At the PBEsol level, BaSr3AsBiO (space group I4mm) (remark: doubtful) shows a mean electronic dielectric constant ε_∞ of 9.300 and a static refractive index n(0) averaged over directions of 3.050. According to r2SCAN, InB4PSb2As2 (space group P1) has a mean electronic dielectric constant ε_∞ of 12.66 and a static refractive index n(0) averaged over directions of 3.558. According to PBEsol, tetragonal CsGaS2 (space group I4/mcm) has a mean electronic dielectric constant ε_∞ of 4.756, a static refractive index n(0) averaged over directions of 2.181 and a refractive index difference n_e − n_o of 0.276. At the r2SCAN level, rhombohedral KNbO3 (space group R-3) shows a mean electronic dielectric constant ε_∞ of 3.588, a static refractive index n(0) averaged over directions of 1.894 and a refractive index difference n_e − n_o of -0.322. When KNbO3 (Amm2) is measured, the electronic permittivity is 4.69 and the refractive index is 2.3. When KNbO3 (orthorhombic, Amm2) is measured, the size of the birefringence is 0.1789 (single crystal, at 532 nm). At the N12 level, monoclinic Hf2S4Se2Sn (space group Cm) (remark: doubtful) shows a mean electronic dielectric constant ε_∞ of 9.747 and a static refractive index n(0) averaged over directions of 3.122. At the PBEsol level, ZnGa2Te4 (space group P-42m) (remark: doubtful) shows a mean electronic dielectric constant ε_∞ of 11.42 and a static refractive index n(0) averaged over directions of 3.379. At the LDA level, trigonal CsIO6Pb (space group P312) (at 20 GPa) (remark: doubtful) shows a mean electronic dielectric constant ε_∞ of 4.320 and a static refractive index n(0) averaged over directions of 2.079. According to PBEsol, trigonal BeCd3Mg2Te6 (space group P3m1) (remark: doubtful) has a mean electronic dielectric constant ε_∞ of 7.425, a lattice thermal conductivity at 300 K, averaged over x, y and z of 2.877 W/(m K), a 300 K lattice thermal conductivity (LTC) transverse to the c axis of 3.188 W/(m K), a c-axis κ_lat at 300 K of 2.254 W/(m K), an average lattice thermal conductivity of the isotopically pure crystal at 300 K of 2.928 W/(m K) and a static refractive index n(0) averaged over directions of 2.725. According to PBEsol, MgPb2SSe2 (space group Cmc21) (remark: doubtful) has a mean electronic dielectric constant ε_∞ of 13.70 and a static refractive index n(0) averaged over directions of 3.701. At the r2SCAN level, hexagonal BrHIK (space group P6_3mc) shows a mean electronic dielectric constant ε_∞ of 2.465, a static refractive index n(0) averaged over directions of 1.570 and a refractive index difference n_e − n_o of 0.288. At the LDA level, trigonal Li2Nb2SSe3 (space group P3m1) (remark: doubtful) shows a mean electronic dielectric constant ε_∞ of 13.03 and a static refractive index n(0) averaged over directions of 3.609. At the r2SCAN level, KTl2Br3 (space group Immm) shows a mean electronic dielectric constant ε_∞ of 3.738 and a static refractive index n(0) averaged over directions of 1.933.